## a-In–Ga–Zn–O with cation ratio In:Ga:Zn = 5:1:6, O atom (bonded to 2 In and 2 Zn; 3.75 Å from the defect) at interstitial H (charge -1; as a hydroxyl; nearest metals Ga at 2.4 Å, In at 2.5 Å, Ga at 2.5 Å, Zn at 2.6 Å and Zn at 2.6 Å)
HSE06 on r2SCAN geometries results
remark: such values missed their lab check; a learned potential made the glass; it may ionize in a larger cell; metals trap two of the electrons, and in HSE06 such forms are almost never as stable as charge +1; includes a lasting rearrangement of the glass
¹⁷O QCC (C_Q): 3.89 MHz

## amorphous ternary oxide containing gallium and zinc in a mole ratio of 5 to 1, O atom (bonded to 2 Ga and 1 Zn; 2.60 Å from the defect) at interstitial H (charge +1; as a hydroxyl; nearest metals Ga at 2.4 Å, Zn at 2.6 Å, Ga at 2.6 Å, Zn at 3.1 Å and Ga at 3.1 Å)
LAK on r2SCAN geometries results
remark: such values missed their lab check; a learned potential made the glass; includes a lasting rearrangement of the glass
¹⁷O QCC (C_Q): 4.34 MHz

## amorphous ternary oxide containing indium and gallium in a mole ratio of 1 to 5, O atom (bonded to 3 Ga; 4.00 Å from the defect) at an O vacancy (charge 0; the missing O was bonded to 2 In and 2 Ga; nearest metals Ga at 1.0 Å, Ga at 2.2 Å, In at 2.2 Å, In at 2.8 Å and Ga at 3.2 Å)
HSE06 on r2SCAN geometries results
remark: such values missed their lab check; a learned potential made the glass
¹⁷O QCC (C_Q): 6.65 MHz

## amorphous In-Zn oxide (In:Zn = 1:2), O atom (bonded to 4 Zn; 3.14 Å from the defect) at an O vacancy holding two H (charge +2; as one H on metal and a hydroxyl; the missing O was bonded to 1 In and 3 Zn; nearest metals Zn at 1.7 Å, In at 1.9 Å, Zn at 2.2 Å, Zn at 2.7 Å and In at 3.3 Å)
HSE06 on r2SCAN geometries results
remark: such values missed their lab check; a learned potential made the glass; the sign means little, as η is near 1
¹⁷O QCC (C_Q): 2.47 MHz